DFT results

When a Zn atom (neighbours O at 1.90, 1.95, 2.00 and 2.02 Å; nearest metal Zn at 3.06 Å; 2.7 Å from the defect) at an O vacancy (charge +2; the missing O was bonded to 1 In, 1 Ga and 1 Zn; nearest metals Zn at 2.7 Å, Zn at 2.7 Å, Ga at 2.8 Å, In at 3.1 Å and Ga at 3.6 Å) in amorphous indium gallium zinc oxide with an atomic ratio of In:Ga:Zn = 2:1:2 is calculated with HSE06 ΔSCF on r²SCAN geometries (remark: not checked against measurements; a learned potential made the glass; includes a lasting rearrangement of the glass; without the cell's charged background, about 0.2 eV higher per unit of positive charge), the Zn 2p binding energy relative to the average for zinc in the defect-free film is 0.04 eV.
We ran rev-vdW-DF2 on the band of the antisymmetric O-C stretch of CH bonded to two O (one mode per cell) at the reacting site after the step O-HfCl3* + HCOOH → O-HfCl2(O2CH)* + HCl (earlier: HfCl4 binds at O-H and loses Cl as HCl) on low-cristobalite SiO₂(101) (single-silanol coverage: 4.9 nm⁻²) (1.6 nm² cell) (remark: not checked against measurements; the product may have lower forms) and found that its out-of-plane IR intensity per cell is 68 km/mol.
We ran r²SCAN+rVV10 on a free-standing Hf₀.₅Zr₀.₅O₂ slab (parent phase: polar orthorhombic Pca21, orientation: (011), cation layers: 8) (polar axis c, Hf and Zr in alternate planes, with 2 × (F⁻ added on the positive face and O replaced by F on the negative face) per 37 Å² cell) (remark: not checked against measurements; it may have no barrier to the lower form; only metastable; the k-mesh can miss a band edge) and found that its IE (positive polar face) is 6.17 eV, its ionization energy of the negative polar surface is 5.94 eV, its electron affinity of the positive polar surface is 2.12 eV, its EA (negative polar face) is 1.90 eV and its computed band gap Eg (counting any surface states) is 4.04 eV.
We ran GGA-PBEsol on B₂Ti (space group P6/mmm) (AlB2-type structure, in shear on (0001) along [2-1-10], other stresses relaxed) and found that its true shear stress at a shear strain of 1.4% is 3.86 GPa, its true shear stress at a shear strain of 3.5% is 9.60 GPa, its true shear stress at a shear strain of 7% is 18.7 GPa, its true shear stress at a shear strain of 10.5% is 27.1 GPa, its true shear stress at a shear strain of 14% is 34.2 GPa and its true shear stress at a shear strain of 17.5% is 40.0 GPa.
We ran LAK on r²SCAN geometries on SiGe (F-43m) at 6.25% Zn occupancy of the Ge site (1.5×10²¹ Zn atoms per cm³) (ordered alloy, periodic array of neutral dopants, at the undoped r2SCAN lattice, no spin-orbit coupling) (remark: not checked against measurements) and found that its rms hole–defect scattering matrix element of the dopant multiplied by supercell volume Ω, for q = 0.80 Å⁻¹ at 0.36 eV from the valence band maximum is 170 eV Å³.
When the reaction Si(OH)₃-SiH(SiH₃)₂ + HF₂⁻ (Si-Si cleavage, aqueous, Si cluster model) (3 further explicit waters, etchant at 1 mol/L, associative path) is calculated with ωB97M-V/SMD//B3LYP-D4 (remark: this method missed its lab check), the ΔGPC relative to isolated reactants (T = 25 °C) is -101.8 kJ/mol.
We ran r²SCAN on polar orthorhombic HfO₂ with Ti substituting for 6.25% of the cations ((001) film at 0% biaxial strain, one quasi-random Hf30Ti2O64 cell, uniform polarization reversal with the polar and spacer layers swapping roles) (remark: not checked against measurements) and found that its activation barrier for ferroelectric switching is 34.0 meV per formula unit, its energy of the switched state relative to the initial state, with the dopant sites unchanged is 0.0 meV per formula unit and its c-axis spontaneous polarization, half the polarization change on switching is 51.2 μC/cm².
We ran ωB97X-D3(BJ) on gas-phase ligand exchange between Ni(CH2CHCH2)Cp and GeH₄ to form NiHCp and GeH₃CH₂CHCH₂ and found that its Ni–H internuclear separation for the new bond in the first-listed product is 1.54 angstrom, its Mayer bond order of the first product's new nickel–hydrogen bond is 0.97, its net atomic charge of Ni in the first product by Hirshfeld partitioning is 0.21 e, its r(Ge–C) for the bond formed in the second product is 1.96 angstrom, its Mayer's bond order for the new germanium-carbon bond in the second-listed product is 0.98 and its Hirshfeld atomic charge of Ge in the second reaction product is 0.28 e.
We ran r²SCAN+rVV10 on C2H2 adsorbed on bare monoclinic HfO2(-111) (coverage 0.76 per nm², intact) and found that its deformation energy of the surface is 1.64 eV, its energy cost of distorting the adsorbate from its free geometry to its adsorbed geometry is 2.76 eV, its interaction energy (E_int) of the distorted fragments, adsorbate and surface is -5.62 eV, its non-local dispersion part of the adsorption energy is -0.23 eV, its change in zero-point vibrational energy on adsorption is 0.14 eV and its highest harmonic vibrational frequency of the adsorbate is 3094 1/cm.
When BH₃* on B-precovered Mo(321), 16.2 B nm⁻² (1.11 nm² cell) is calculated with rev-vdW-DF2 (remark: this method missed its lab check on clean surfaces; the search may have missed a lower arrangement of the layer), the adsorption energy E_ads (negative = bound) is -2.74 eV and the ΔE_ads relative to the clean surface (positive = weaker adsorption) is 0.14 eV.
When an In atom occupying an Al lattice site in α-Al₂O₃ (space group R3̄c) (net spin 1 μB at charge -1 and 0 μB at charge -2) is calculated with r²SCAN (remark: one charge is never the lowest (negative U); such values missed their lab check), the lattice relaxation energy in charge state -1, starting from the relaxed structure of charge state -2 is 1.40 eV, the dimensionless Huang–Rhys coupling constant S for the defect relaxing in charge state -1 from its charge -2 geometry is 31, the ħω_eff, charge state q = -1, along the -1/-2 configuration coordinate is 37 meV, the lattice relaxation energy in charge state -2, starting from the relaxed structure of charge state -1 is 1.16 eV, the dimensionless Huang–Rhys coupling constant S for the defect relaxing in charge state -2 from its charge -1 geometry is 25 and the ħω_eff, charge state q = -2, along the -1/-2 configuration coordinate is 36 meV.
When a Cl atom (in Cl2Mo; bonded to Mo, and to Co of the surface; one of 2 alike) of the adsorbed product of the step MoCl3* → MoCl2* + Cl* (earlier: MoCl5 dissociates at its bond to Cl, then the fragment gives Cl to the face) on adsorbate-free Co(0001) (coverage 1.19 per nm²) is calculated with r²SCAN on r²SCAN+rVV10 geometries (remark: the product may have lower forms), the ground-state QTAIM charge of Cl is -0.54 e, the net Bader charge of the core-ionized chlorine atom, core-hole charge included is -0.01 e, the core-hole-induced increase in the adsorbate's Bader electron count (overestimates CT) is 0.81 and the peak-to-peak variation of the initial-state chlorine 2p3/2 shift among like atoms is 0.11 eV.
We ran GGA-PBEsol on the band of the skeletal bend at Mo bonded to three N and Si (mixed with the skeletal bend at C bonded to three C and N; the higher in wavenumber of 2 such; 2 modes per cell) at the reacting site after the step Si-H* + Mo(NtBu)2(NMe2)2 → Si-Mo(NtBu)2(NMe2)* + HNMe2 on H-terminated Si(100)-(2×1) (one H per dimer atom) (1.2 nm² cell) (remark: not checked against measurements; the product may have lower forms; rough, from few k-points) and found that its IR intensity per cell summed over both in-plane directions is 1.1 km/mol.
We ran r²SCAN on a Ga vacancy with added 2 H near the interface of pseudomorphic Al0.25Ga0.75N on GaN(0001) (4.2 Å into the Al0.25Ga0.75N from interface 1, the Ga face, (0001), of GaN against Al0.25Ga0.75N) (remark: one site in one model; not checked against measurements) and found that its binding energy (positive if bound) relative to 2 separate atoms of interstitial H 5.0 Å into the Al0.25Ga0.75N (Fermi level at mid-gap of GaN) is 7.08 eV and its binding energy (positive if bound) relative to 2 separate atoms of interstitial H 5.0 Å into the Al0.25Ga0.75N (Fermi level at the CBM of GaN) is 7.15 eV.
When an intermediate of the gas-phase ligand exchange Mo(CH2CHCH2)Cp(CO)2 + AlI3 → MoCpI(CO)2 + Al(CH2CHCH2)I2 (singlet, with both the old and the new bonds) is calculated with ωB97X-D3(BJ), the d(Mo–C) for the bond broken by the reaction is 2.41 angstrom, the Mayer bond order for the molybdenum–carbon bond that undergoes cleavage in the reaction is 0.83, the d(Al–I) for the bond broken by the reaction is 2.60 angstrom, the Mayer bond order for the aluminum–iodine bond that undergoes cleavage in the reaction is 0.68, the r(Mo–I) for the bond made in the reaction is 2.79 angstrom and the Mayer bond order for the molybdenum–iodine bond established in the course of the reaction is 0.72.
When solid Ni(C12H15N2Si)2 (C12H15N2Si has SMILES C[Si](C)(C)[N-]c1cccc2cccnc12) (molecular crystal, space group C2/c, 4 formula units per primitive cell) is calculated with rev-vdW-DF2 (remark: this method missed its lab check on differences between like compounds; this functional's sublimation energies depend on the pseudopotentials), the static sublimation energy without vibrational contributions is 157.8 kJ/mol, the sublimation enthalpy at 298 K from the static energy with a −2RT correction is 152.8 kJ/mol, the E(unrelaxed isolated molecule) − E(crystal per molecule) is 165.9 kJ/mol and the energy change on relaxing an isolated molecule from its crystal geometry is -8.1 kJ/mol.
We ran LAK on r²SCAN geometries on a Zn atom (neighbours O at 1.93, 1.95 and 1.98 Å; H at 1.67 Å; nearest metal Zn at 2.55 Å; 1.67 Å from the defect) at an O vacancy holding one H (charge +1; as H on metal; the missing O was bonded to 5 Zn; nearest metals Zn at 2.1 Å, Zn at 2.1 Å, Zn at 2.4 Å, Zn at 2.4 Å and Zn at 2.8 Å) in amorphous GaZnO_x (Ga/Zn = 1/5) (remark: such values missed their lab check; a learned potential made the glass) and found that its ⁶⁷Zn quadrupolar coupling constant C_Q is 20.6 MHz and its asymmetry parameter of the nuclear quadrupole interaction is 0.50.
We ran r²SCAN+rVV10 on monolayer-H-terminated 4H-SiC(0001̄), one H per surface C atom, after adsorbing 2.0 H per nm² (0.98 nm² cell) (remark: a rebuilt layer, which a real surface needn't reach; on the hexagonally stacked one of this polytype's two terraces) and found that its mean net atomic charge (Bader) of added H with 1 Si neighbors is -0.72 e and its mean H-Si bond length for added H bonded to 1 Si is 1.498 angstrom.
We ran HSE06 on r²SCAN+rVV10 geometries on the antipolar Pbca phase of HfO₂ with Gd substituted on 6.25% of the cation sites and 1.56% of the O sites vacant for charge compensation (clamped to the polar phase's (111) plane at -2% biaxial strain, in its own lowest orientation, one quasi-random Hf30Gd2O63 cell) (remark: not checked against measurements) and found that its total energy difference with respect to the Pca2_1 ferroelectric film is -10.8 meV per formula unit.
When the reaction O-H* + SiCl4 → O-SiCl3* + HCl (first ligand exchange) on hydroxylated wurtzite ZnO(10-10), with 3.0 terminal OH, 3.0 bridging OH and 3.0 H2O per nm² (1.34 nm² cell) is calculated with RPBE//r²SCAN+rVV10 (remark: not checked against measurements), the reactant adsorption energy (negative if bound) is 0.67 eV, the energy of the separated products relative to the separated reactants, at the best site found is -0.11 eV and the ΔE_rxn from the separated reactants to the adsorbed products, prior to desorption is 1.53 eV.
When V_O with 2 added H near the a-La₂O₃/a-SiO₂ interface (6.0 Å into the amorphous SiO2 from interface 1) is calculated with HSE (remark: one site in one model; a metastable level; the passivant doesn't stay bonded at the defect; this method missed its lab check), the thermodynamic charge-state transition energy (+2/+1) measured from the valence band top of amorphous La₂O₃ is 2.40 eV.
We ran RPBE on r²SCAN geometries on one impact of a neutral 25 eV Ar atom on pristine Si₀.₅Ge₀.₅(100) in the p(2×2) asymmetric-dimer configuration (incident along the normal, aimed at a point 0.1 Å from the highest atom, which is Ge, on a line that passes 0.09 Å from Ge at the top and 1.84 Å from Ge 1.7 Å below the top, slab at 0 K) (remark: not checked against measurements; a longer run might end differently; one trajectory, not a mean) and found that its net energy change of the relaxed slab plus any departed species at rest, relative to the pristine slab and the free projectile is 3.05 eV.
When the Si dangling bond backed by Si_2O, with added SH, in the interface region of HfO₂ on a Si(001) substrate (0.6 Å into the Si from interface 2, the lower (001) face of Si against HfO2) is calculated with HSE (remark: one site in one model; the site was built around H, so may be tight; a lower structure may be missing; the passivant also bonds to other atoms; not checked against measurements), the passivation reaction energy (negative if exothermic) exchanging atoms with orthorhombic S8 and H2 molecules (Fermi level at mid-gap of Si) is -1.86 eV and the ΔE_rxn for passivation (H₂S in, 1/2 H₂ out, EF at Si midgap, neg. = exothermic) is -1.43 eV.
When the reaction Ru(acac)2(CO)2(g) + 11 CH3CH2OH(g) → Ru(s) + 11 CH3CHO(g) + 6 C2H4(g) + 6 H2O(g) (acac: acetylacetonate) is calculated with ωB97M(2) with measured sublimation enthalpies (remark: the same calculation in ωB97M-V missed its lab check), the 298 K reaction enthalpy is 8.23 eV.